* Ta4MnFe3 [P4/mmm]: r2SCAN spectral reflectance R(λ) at 450 nm 55 %, spectral reflectance R(λ) at 550 nm 55 %, spectral reflectance R(λ) at 633 nm 55 %, spectral reflectance R(λ) at 650 nm 54 %
* Sr2Au6AlSi [R-3m]: r2SCAN spectral reflectance R(λ) at 450 nm 49 %, spectral reflectance R(λ) at 550 nm 60 %, spectral reflectance R(λ) at 633 nm 65 %, spectral reflectance R(λ) at 650 nm 65 %
* CaScSn6 [P4/mmm]: r2SCAN spectral reflectance R(λ) at 450 nm 72 %, spectral reflectance R(λ) at 550 nm 76 %, spectral reflectance R(λ) at 633 nm 76 %, spectral reflectance R(λ) at 650 nm 76 %
* NiSb3 [Im-3]: r2SCAN spectral reflectance R(λ) at 450 nm 54 %, spectral reflectance R(λ) at 550 nm 57 %, spectral reflectance R(λ) at 633 nm 60 %, spectral reflectance R(λ) at 650 nm 61 %
* CaPd2In [P63/mmc]: r2SCAN spectral reflectance R(λ) at 450 nm 48 %, spectral reflectance R(λ) at 550 nm 50 %, spectral reflectance R(λ) at 633 nm 61 %, spectral reflectance R(λ) at 650 nm 65 %
* LaYAuGa [F-43m]: r2SCAN spectral reflectance R(λ) at 450 nm 57 %, spectral reflectance R(λ) at 550 nm 57 %, spectral reflectance R(λ) at 633 nm 51 %, spectral reflectance R(λ) at 650 nm 51 %
* URuAl [P-62m]: r2SCAN spectral reflectance R(λ) at 450 nm 54 %, spectral reflectance R(λ) at 550 nm 55 %, spectral reflectance R(λ) at 633 nm 56 %, spectral reflectance R(λ) at 650 nm 56 %
* Zr2CuGa3 [Cm]: r2SCAN spectral reflectance R(λ) at 450 nm 49 %, spectral reflectance R(λ) at 550 nm 47 %, spectral reflectance R(λ) at 633 nm 49 %, spectral reflectance R(λ) at 650 nm 49 %